{"compound": "alpha-Al2O3", "space_group": "R-3c", "system": "W on Al's site, net spin 1 μB at charge +2 and 2 μB at charge +1", "method": "DD-r2SCAN", "remark": "a lower state was found; such values missed their lab check", "Franck–Condon shift d_FC in charge state +2, from the geometry of charge state +1 [eV]": 1.25, "mean number of phonons emitted (Huang–Rhys factor) on relaxing in charge state +2 from the charge +1 geometry": 15, "effective phonon frequency ħΩ for charge state +2 in the +2/+1 configuration coordinate diagram [meV]": 77, "Franck–Condon shift d_FC in charge state +1, from the geometry of charge state +2 [eV]": 1.29, "mean number of phonons emitted (Huang–Rhys factor) on relaxing in charge state +1 from the charge +2 geometry": 16, "effective phonon frequency ħΩ for charge state +1 in the +2/+1 configuration coordinate diagram [meV]": 75}